Computed values

| crystal | space group | case | method | result |
|---|---|---|---|---|
| MgYCu2 (1 1 0) | No. 225 | film 9.3 angstroms in thickness | PET-OMat-S (machine-learned potential) | specific surface energy 0.96 J/m^2 |
| Pd2AuSe3 | No. 164 | Sb-on-Au substitution (Sb_{Au}), 1-in-6 replacement | rev-vdW-DF2 | DOS within ~0.4 eV of EF 0.287 states/eV per atom |
| AuCoS2 | R-3m | - | PBEsol | ΔHf -0.42 eV/atom |
| Ir4Cu3O12 | No. 204 | Sn-on-Cu substitution (Sn_{Cu}), 1-in-6 replacement | PBEsol | DOS within ~0.4 eV of EF 0.657 states/eV per atom |